Simulation summary

Crystal	Case	Method	Remark	Result
a-SiCN:H with 39 at.% H (modeled as Si36N22C28H54)	reaction Si-C + H2O → Si-OH + H-C of one molecule with one Si-C bond, for one 1.92 Å Si–C bond selected for low transition-state energy, attacked Si coordinated by 2 N and 2 C, leaving C by 1 H and 3 Si, at 93°, 102° and 146° to the breaking bond	r2SCAN on r2SCAN+rVV10 geometries	barely checked against measurements; the glass is a bond-switching model; probably about 0.2 eV too low, to judge by coupled cluster on molecules	transition state energy ETS (referenced to the free gas and pristine glass) 0.69 eV; E_act with respect to the molecule's most favorable state next to the bond 0.96 eV
amorphous Al2O3 with 7.2 OH per nm²	reaction [C2H3O2]* + Mo(PhEt)2 → [C2H3O2]Mo(PhEt)* + PhEt (Mo(PhEt)2 = bis(ethylbenzene)molybdenum) at a full inhibitor layer of acetic acid (bound by AcOH + OH* → C2H3O2* + H2O; 5.4 per nm²), 1.11 nm² cell	optB88-vdW//r2SCAN+rVV10	not checked against measurements; an unconfirmed saddle; one patch of a glass that a learned potential made; the reference layer relaxed to a lower form; the slab has a lower form	apparent barrier (transition state vs. separated reactants) 0.36 eV; ΔE‡ (from the adsorbed state) 1.37 eV
NH2/NH-terminated amorphous Si3N4 (4.3 NH2/nm², 4.3 NH/nm²)	reaction [C2HN3]H* + RuO4 → [C2HN3]ORuO2(OH)* at a full inhibitor layer of 1,2,4-triazole (bound by triazole + NH2* → C2H2N3* + NH3; 3.4 per nm²), slab cell with a surface area of 1.16 nm²	optB88-vdW//r2SCAN+rVV10	not checked against measurements; its edge-sharing tetrahedra may be unusually reactive; one patch of a glass that a learned potential made; the slab has a lower form	apparent barrier (transition state vs. separated reactants) 0.58 eV; ΔE‡ (from the adsorbed state) 1.26 eV; energy of the adsorbed products relative to the separated reactants -1.41 eV
non-crystalline Ta2O5 with 4.7 surface OH groups per square nanometer	reaction [C5H7O2]* + MoCl5 → Cl* + [C5H7O2]MoCl4* at a full inhibitor layer of acetylacetone (enol) (bound by Hacac + OH* → C5H7O2* + H2O; 3.1 per nm²), slab cell with a surface area of 1.27 nm²	r2SCAN+rVV10	not checked against measurements; a higher saddle may lie on the way; an unconfirmed saddle; one patch of a glass that a learned potential made; the slab has a lower form	apparent barrier (transition state vs. separated reactants) 0.37 eV; ΔE‡ (from the adsorbed state) 1.47 eV
amorphous SiO2	reaction Si-O + H2S → Si-SH + H-O of one molecule with one Si-O bond, at one 1.63 Å bond picked for a low transition state, with the attacked Si bonded to 4 O, and the leaving O to 2 Si at an angle of 117° to the bond	rev-vdW-DF2 on r2SCAN+rVV10 geometries	barely checked against measurements; a learned potential made the glass; probably about 0.2 eV too low, to judge by coupled cluster on molecules	transition state energy ETS (referenced to the free gas and pristine glass) 1.01 eV; E_act with respect to the molecule's most favorable state next to the bond 1.20 eV
BPSG with an atomic ratio B:P:Si = 3:2:14 (modeled as Si28B6P4O75)	reaction B-O + H2 → B-H + H-O of one molecule with one B-O bond, lowest identified by screening such bonds	r2SCAN+rVV10	barely checked against measurements; the glass is a bond-switching model; probably about 0.2 eV too low, to judge by coupled cluster on molecules; the attacked bond doesn't fully break	transition state energy ETS (referenced to the free gas and pristine glass) 0.85 eV
bare Mo(110)	reaction Mo(NMe2)4 → C8H23MoN4* + H* (by C-H scission; Mo(NMe2)4 = tetrakis(dimethylamido)molybdenum), 1.12 nm² cell	rev-vdW-DF2//r2SCAN+rVV10	r2SCAN+rVV10 missed its lab check on barriers; other bonds change too	apparent barrier (transition state vs. separated reactants) -3.54 eV
bare Ru(0001) surface	reaction [C5HF6O2]* + Hf(NMe2)4 → NMe2* + [C5HF6O2]Hf(NMe2)3* (Hf(NMe2)4 = tetrakis(dimethylamido)hafnium) at a full inhibitor layer of hexafluoroacetylacetone (enol) (bound by Hhfac → C5HO2F6* + ½ H2; 2.5 per nm²), slab cell with a surface area of 1.57 nm²	optB88-vdW//r2SCAN+rVV10	not checked against measurements; from a constrained structure, not a true saddle	apparent barrier (transition state vs. separated reactants) 1.89 eV; ΔE‡ (from the adsorbed state) 2.98 eV
bare W(110) surface	reaction Ru(EtCp)2 → C14H17Ru* + H* (by C-H scission; Ru(EtCp)2 = bis(ethylcyclopentadienyl)ruthenium) at a full inhibitor layer of bis(dimethylamino)dimethylsilane (bound by SiMe2(NMe2)2 → SiC4H12N* + C2H6N*; 1.3 per nm²), less one molecule per cell,, slab cell with a surface area of 1.48 nm²	r2SCAN+rVV10	not checked against measurements	apparent barrier (transition state vs. separated reactants) -2.71 eV; ΔE‡ (from the adsorbed state) 0.56 eV; transition-state destabilization by the inhibitor (positive if raised), inhibited minus uninhibited surface at their respective best sites 1.32 eV; energy of the adsorbed products relative to the separated reactants -3.70 eV
hydroxylated m-ZrO2(-111) surface (4.5 bridging OH/nm²)	reaction [C6H6N]* + Ru(tmm)(CO)3 → [C6H6N]Ru(tmm)(CO)2* + CO (Ru(tmm)(CO)3 = tricarbonyl(trimethylenemethane)ruthenium) at a full inhibitor layer of aniline (bound by aniline + OH* → C6H6N* + H2O; 2.3 per nm²), less one molecule per cell,, slab cell with a surface area of 1.33 nm²	r2SCAN+rVV10	not checked against measurements; an unconfirmed saddle	apparent barrier (transition state vs. separated reactants) 1.06 eV; ΔE‡ (from the adsorbed state) 2.04 eV
glassy ZrSiO4	reaction Zr-O + H2O → Zr-OH + H-O of one molecule with one Zr-O bond, one scissile bond of 2.07 Å selected for a low-lying transition state, with 5 O around the target Zr and 3 Zr around the leaving O, whose other bonds are at 99° and 155° to it	r2SCAN on r2SCAN+rVV10 geometries	barely checked against measurements; a learned potential made the glass; other bonds change too; probably about 0.2 eV too low, to judge by coupled cluster on molecules; the search is unsure in glasses with a metal; the attacked bond doesn't fully break	transition state energy ETS (referenced to the free gas and pristine glass) -0.72 eV; E_act with respect to the molecule's most favorable state next to the bond 0.43 eV
bare Cu(111) surface	reaction HfCl4 → HfCl3* + Cl* at a full inhibitor layer of butylamine (bound by BuNH2 → C4H10N* + ½ H2; 6.1 per nm²), slab cell with a surface area of 1.48 nm²	r2SCAN+rVV10	not checked against measurements; an inhibitor lifts off the surface, over an unknown barrier; from a constrained structure, not a true saddle; includes a rearrangement of the surface; the inhibitors move aside, over an unknown barrier	apparent barrier (transition state vs. separated reactants) 0.10 eV; ΔE‡ (from the adsorbed state) 0.40 eV; transition-state destabilization by the inhibitor (positive if raised), inhibited minus uninhibited surface at their respective best sites 1.21 eV
wurtzite-type CoO(0001) surface with a bridging OH coverage of 5.7 nm⁻² (model of the native oxide of Co)	reaction O-H* + HfCp(OMe)3 → O-Hf(C5H5)(OMe)2* + MeOH (HfCp(OMe)3 = (cyclopentadienyl)trimethoxohafnium), slab cell with a surface area of 1.40 nm²	rev-vdW-DF2//r2SCAN+rVV10	r2SCAN+rVV10 missed its lab check on barriers; this method nearly closes the oxide's gap	apparent barrier (transition state vs. separated reactants) -1.37 eV
hydrogenated amorphous silicon nitride (a-SiN:H, 20 at.% H, Si44N62H26 supercell)	reaction Si-H + H2O → Si-OH + H2 of one molecule with one Si-H bond, averaged over 3 representative bonds	PBE0-D3(BJ) on r2SCAN+rVV10 geometries	barely checked against measurements; the glass is a bond-switching model; probably about 0.2 eV too low, to judge by coupled cluster on molecules	transition state energy ETS (referenced to the free gas and pristine glass) 1.58 eV; E_act with respect to the molecule's most favorable state next to the bond 2.28 eV
bare Co(0001)	reaction MoCl5 → MoCl4* + Cl* at a full inhibitor layer of bis(dimethylamino)dimethylsilane (bound by SiMe2(NMe2)2 → SiC6H17N2* + ½ H2; 0.7 per nm²), 1.47 nm² cell	optB88-vdW//r2SCAN+rVV10	not checked against measurements; other bonds change too	apparent barrier (transition state vs. separated reactants) -4.22 eV; energy of the adsorbed products relative to the separated reactants -4.92 eV
AlN(0001), with NH2 on three in four of the top Al atoms and NH3 on the rest	reaction N-H* + MoOF4 → N-MoF4(OH)*, 1.00 nm² cell	rev-vdW-DF2//r2SCAN+rVV10	r2SCAN+rVV10 missed its lab check on barriers; a lower path may exist; other bonds change too; the polar slab has an unscreened field	apparent barrier (transition state vs. separated reactants) -0.14 eV